Calculations on Ti₄PbSiC₂ (space group P-6m2) with r2SCAN yield a compression modulus of 151 GPa.
With PET-OMat-S (machine-learned potential), we obtain for Ta₃Zr₃VBi₂ (space group P-62m) a compression modulus of 110 GPa.
Calculations on LaSr₃Pd (space group I4mm) with HSE03 yield a compression modulus of 17 GPa.
Calculations on Nb₄TiC₃ (space group P6₃/mmc) with MACE-MPA-0 (machine-learned potential) yield a compression modulus of 250 GPa.
Calculations on KVCl₆ (space group F-43m) with SevenNet-0 (machine-learned potential) yield a compression modulus of 9 GPa.
With PET-OMat-S (machine-learned potential), we obtain for IrCo₄Al₅ (space group P4/mmm) a compression modulus of 184 GPa.
With PET-OMat-S (machine-learned potential), we obtain for Ta₂Cu₃ (space group I4/mmm) a compression modulus of 164 GPa.
With r2SCAN, we obtain for Sc₅RuAg₄ (space group P4/mmm) a compression modulus of 99 GPa.